Computed values

DFT-PBEsol run on AgCu7PbN3 (Cm), close pair (remark: doubtful: the cells may differ in a second way, such as a distortion that only some of them made, so their differences needn't come from the stated change) finished: shortest Pb···Pb pair distance d_min = 4.496 Å